At the GGA-PBE level, the $\mathrm{B_{C}}$ defect (site 1 of 2) in Si$_2$CGe (space group P3m1, No. 156) (1/8 substitution) shows a substitution energy of -0.97 eV.

At the SevenNet-l3i5 (machine-learned potential) level, the $\mathrm{As_{Si}}$ defect (next to 4 Co and 6 Ni) in Ni$_3$CoSi$_2$ (space group Pmc2$_1$, No. 26) (1/8 substitution) shows a substitution energy of 1.05 eV.